Simulation summary

Q: What does r2SCAN+rVV10 give for C7H8O3S in P212121?
A: The mean Bader charge on carbon atoms is 0.30 e, the mean Bader charge on hydrogen atoms is 0.14 e, the mean Bader charge on oxygen atoms is -1.16 e and the mean Bader charge on sulfur atoms is 0.27 e.

Q: What does DFT (r2SCAN) give for BaMg₂Au intermetallic in Cmcm, No. 63?
A: The formation energy per atom is -0.5 eV atom⁻¹.

Task: estimate the DFT (r2SCAN) result for Rh₂Ir intermetallic in P3̄m1, No. 164.
Answer: reflectance at 450 nm 77 %, reflectance at 550 nm 81 %, reflectance at 633 nm 80 % and reflectance at 650 nm 80 %

Q: What does DFT (r2SCAN) give for Ba₃Rh₂Sn₃ intermetallic in Cmcm, No. 63?
A: The interband ε_2 at 0.5 eV is 53, the interband ε_2 at 0.75 eV is 37, the interband ε_2 at 1 eV is 23, the interband ε_2 at 1.25 eV is 17, the interband ε_2 at 1.5 eV is 14 and the interband ε_2 at 2 eV is 12.

Task: estimate the r2SCAN+rVV10 result for C₂₂H₈I₂O₂ in P2₁/c, No. 14.
Answer: mean Bader charge on carbon atoms 0.06 e, mean Bader charge on hydrogen atoms 0.09 e, mean Bader charge on oxygen atoms -1.19 e and mean Bader charge on iodine atoms 0.19 e

Task: estimate the r2SCAN+rVV10 result for Ag₃TeS₄ in I4̄2m, No. 121.
Answer: average volume of silver atoms by Bader partitioning 21.9 Å³, average volume of tellurium atoms by Bader partitioning 24.4 Å³ and average volume of sulfur atoms by Bader partitioning 25.9 Å³

Q: What does DFT (r2SCAN) give for the strontium nickel arsenide SrNi₅As₃ in Cmcm, No. 63?
A: The bulk resistivity times mean free path along the axis where the product is largest is 31.4 ×10⁻¹⁶ Ω m².

Task: estimate the DFT (r2SCAN) result for Sc₂Fe₃Co intermetallic in R3̄m, No. 166.
Answer: real part of the dielectric function at 633 nm -7.2 and imaginary dielectric function ε_2(633 nm) 23

Task: estimate the DFT (r2SCAN) result for KNaSi2O5 in P21/c.
Answer: principal component of the electric field gradient at the potassium site -0.96 ×10²¹ V/m², asymmetry parameter of the electric field gradient at K 0.61, modulus of the potassium nuclear quadrupole coupling e²Qq/h 1.39 MHz, K NQR frequency ν_NQR (highest line) 0.738 MHz, principal component of the electric field gradient at the sodium site -1.28 ×10²¹ V/m² and asymmetry parameter of the electric field gradient at Na 0.88

Task: estimate the r2SCAN+rVV10 result for the strontium lanthanum silver telluride SrLaAgTe₃ in Pnma, No. 62.
Answer: 4d orbital population per Ag atom (occupied states) 9.9, Ag 4d-band center vs. VBM (occupied states) -4.09 eV, 5d orbital population per La atom (occupied states) 1.9, 4f orbital population per La atom (occupied states) 0.2, La 4f-band center vs. VBM (occupied states) -1.08 eV and 5s orbital population per Te atom (occupied states) 1.8

Q: What does r2SCAN+rVV10 give for the bismuth selenide Bi₃Se₄ in Cmmm, No. 65?
A: The reflectance at 450 nm is 61 %, the reflectance at 550 nm is 55 %, the reflectance at 633 nm is 52 % and the reflectance at 650 nm is 51 %.

Q: What does DFT (r2SCAN) give for the 119Sn Mössbauer spectrum of Y2IrSn2 in C2/m?
A: The average Mössbauer isomer shift (IS) referenced to CaSnO₃ or SnO₂ is 1.72 mm/s.

Task: estimate the DFT (r2SCAN) result for La4Cu4O4SeS3 in P4mm.
Answer: bulk elastic modulus 88 GPa

Q: What does DFT (r2SCAN) give for TiIrAl intermetallic in P6₃/mmc, No. 194?
A: The theoretical E_g^SOC is 0.00 eV.

Q: What does hybrid DFT (HSE06) give for the barium calcium zirconium oxide BaCaZr₂O₆ in Imm2, No. 44?
A: The theoretical VBM–CBM gap is 5.2 eV.

Q: What does hybrid DFT (HSE06) give for the manganese uranium selenide MnUSe₄ in P2/m, No. 10?
A: The theoretical VBM–CBM gap is 0.0 eV.

Q: What does r2SCAN+rVV10 give for the 119Sn Mössbauer resonance in tin molybdenum oxide SnMoO₂ in P2/c, No. 13?
A: The Sn Mössbauer shift δ (w.r.t. CaSnO₃ or SnO₂) is 2.80 mm/s, the quadrupolar splitting for Sn is -1.32 mm/s, the principal component of the electric field gradient at the tin site is 16.0 ×10²¹ V/m² and the asymmetry parameter of the electric field gradient at Sn is 0.07.

Task: estimate the DFT (r2SCAN) result for Sc₃Ag₂In intermetallic in P4/mmm, No. 123.
Answer: interband ε_2 at 0.5 eV 47, interband ε_2 at 0.75 eV 17, interband ε_2 at 1 eV 20, interband ε_2 at 1.25 eV 20, interband ε_2 at 1.5 eV 17 and interband ε_2 at 2 eV 13

Q: What does DFT (r2SCAN) give for the 193Ir Mössbauer resonance in manganese iridium silicide MnIrSi in P6̄2m, No. 189?
A: The Ir Mössbauer shift δ (w.r.t. Ir metal) is -0.06 mm/s.

Task: estimate the DFT (r2SCAN) result for NiPdPt₂ intermetallic in R3m, No. 160.
Answer: magnetic moment 0.5 μ_B/atom

Task: estimate the DFT (r2SCAN) result for the yttrium gallium silicide Y₄Ga₂Si₅ in P2/m, No. 10.
Answer: volume per atom 20 A^3/atom

Q: What does r2SCAN+U give for the calcium manganese oxide CaMn₂O₄ in Pnma, No. 62?
A: The energy above the convex hull is 52 meV/atom and the ρ_calc is 4.76 g/cm³.
In the lab, CaMn2O4 (marokite, Pbcm) shows a density of 4.63 g/cm³ (calculated from X-ray cell).

Task: estimate the DFT (r2SCAN) result for Ca₈Ir₂Ga intermetallic in C2/m, No. 12.
Answer: bulk resistivity times mean free path along the axis where the product is largest 29.4 ×10⁻¹⁶ Ω m²

Q: What does DFT (r2SCAN) give for Sr3Sn4Sb in I4/mcm?
A: The formation energy per atom is -0.7 eV atom⁻¹.

Task: estimate the DFT (r2SCAN) result for KCdZnF6 in P312.
Answer: bulk resistivity times mean free path along the axis where the product is largest 619 ×10⁻¹⁶ Ω m² and transport spin polarization P_t -100 %

Task: estimate the DFT (r2SCAN) result for MoPd₆Al intermetallic in P4/mmm, No. 123.
Answer: principal component of the electric field gradient at the aluminum site 0.01 ×10²¹ V/m²

Task: estimate the r2SCAN+rVV10 result for the lithium protactinium selenide Li₃Pa₃Se₈ in R3̄m, No. 166.
Answer: average volume of lithium atoms by Bader partitioning 4.1 Å³, average volume of protactinium atoms by Bader partitioning 20.8 Å³ and average volume of selenium atoms by Bader partitioning 38.3 Å³

Task: estimate the r2SCAN+rVV10 result for La₆SnAs₂Se₃ in C2/m, No. 12.
Answer: G 38.6 GPa, Young's modulus (Y) 97.2 GPa, Poisson's ratio ν 0.26, ρ_calc 6.20 g/cm³, B 67.5 GPa and universal anisotropy factor A_U 1.4

Q: What does r2SCAN+rVV10 give for TaSe2S in Cmcm?
A: The mean Bader charge on tantalum atoms is 1.89 e, the mean Bader charge on selenium atoms is -0.57 e and the mean Bader charge on sulfur atoms is -0.74 e.

Task: estimate the DFT (r2SCAN) result for Sc₆Ge₂Te₃S in C2/m, No. 12.
Answer: principal component of the electric field gradient at the germanium site 0.50 ×10²¹ V/m², asymmetry parameter of the electric field gradient at Ge 0.53, modulus of the germanium nuclear quadrupole coupling e²Qq/h 2.38 MHz, Ge NQR frequency ν_NQR (highest line) 0.388 MHz, principal component of the electric field gradient at the sulfur site 0.99 ×10²¹ V/m² and asymmetry parameter of the electric field gradient at S 0.19

Q: What does r2SCAN+rVV10 give for NaAu₂PSe₄ in I222, No. 23?
A: The theoretical VBM–CBM gap is 1.1 eV.

Task: estimate the DFT (r2SCAN) result for Sr6Au3P in P21/c.
Answer: average volume of strontium atoms by Bader partitioning 24.5 Å³, average volume of gold atoms by Bader partitioning 54.5 Å³ and average volume of phosphorus atoms by Bader partitioning 44.0 Å³